We ran DD-r²SCANH on montroydite (HgO) in Pnma and found that its threshold energy for strong absorption (10 per micrometer) is 3.674 eV, its reflectance R at λ = 589 nm is 16.95 %, its refractive index at 589 nm is 2.400, its k (589 nm) is 0.000, its refractive index at 193 nm is 2.262 and its k (193 nm) is 1.325. Experimentally, it has a refractive index of 2.5 (montroydite, at 589 nm).
When Mg2SiGeP2As2 in P1 (P1 order with 50% unlike pairs) is calculated with HSE, the energy measured from that of the C2 ordering with an unlike-pair fraction of 67% is 2.813 meV per atom.